DFT results

Q: What does CHGNet 0.3.0 (machine-learned potential) give for Sr3TiAl2O9 (P-3m1) (uniaxially strained by +2% along [0001])?
A: The average volume per atom is 11.7 Å³/atom.

Q: What does GGA-PBEsol give for Na4ZnP2 (R-3m)?
A: The formation energy per atom is -0.36 eV per atom.